Computed values

Formula & Symmetry & Theory & Result \\
\hline
LuYCu4 & Imm2 & DFT (r2SCAN) & enthalpy of formation -0.25 eV per atom \\
Ba4ZnO2N2 & I4/mmm & hybrid DFT (HSE06) & calculated direct band gap 1.33 eV \\